Simulation summary

Task: estimate the r2SCAN+rVV10 result for Ge2SSe3 (space group P-3m1) (remark: doubtful: so small a gap may close between the k-points).
Answer: calculated E_gap 0.1 eV

Task: estimate the PET-OMAD-S (machine-learned potential) result for Rh2CuGe (rhodium copper germanide) (space group Fm-3m, no. 225) (remark: without LO-TO splitting).
Answer: highest optical phonon frequency at Γ 226 cm⁻¹

Task: estimate the GGA-PBEsol result for ordered Ga0.2Al0.8N (space group I4/m, no. 87).
Answer: long-wavelength refractive index n∞ averaged over polarisation directions 2.369 and optical birefringence (extraordinary minus ordinary) 0.014

Q: What does LDA give for B4N2PAs (space group P3m1)?
A: The enthalpy of formation is -0.2 eV/atom.

Q: What does PET-OMat-S+D3(BJ) (machine-learned potential) give for Cd4Mg2STe5 (space group P3m1, no. 156)?
A: The average volume per atom is 32 Å^3/atom.

Task: estimate the SevenNet-0 (machine-learned potential) result for MgZn3Se2Te2 (space group P3m1, no. 156) (remark: without LO-TO splitting).
Answer: highest optical phonon frequency at Γ 281 cm⁻¹

Task: estimate the r²SCAN result for InAl4N2P3 (space group R3m) (remark: doubtful: the gap is so narrow that the bands may be inverted).
Answer: electron effective mass m* 0.14 mₑ

Q: What does WC give for Cd2HgZn3S6 (space group P3m1)?
A: The calculated lowest direct bandgap is 0.743 eV.

Q: What does WC give for SrS3 (strontium trisulfide) (space group Aea2, no. 41) (on the lattice of BaS3)?
A: The calculated E_gap is 1.0 eV.

Task: estimate the r²SCAN result for Pt3Au2 (space group R-3m) (+4.5% shear strain between [11-20] and [0001]).
Answer: electronic density of states near the Fermi level (within about 0.2 eV) 0.924 states/eV per atom, energy relative to the unstrained structure 2.613 meV atom⁻¹ and shear stress σs 1.192 GPa

Q: What does GGA-PBEsol give for NiRe2O8 (nickel perrhenate) (space group P-3m1, no. 164) (+1% biaxial strain in the (0001) plane)?
A: The largest atomic spin magnetic moment is 1.616 μB.

Q: What does WC give for intermetallic MnCo (space group Pmma, no. 51) (+1% biaxial strain in the (001) plane)?
A: The electronic density of states near the Fermi level (within about 0.2 eV) is 1.027 states/eV per atom and the mean Fermi velocity ⟨vF⟩ is 2.718 10⁵ m/s.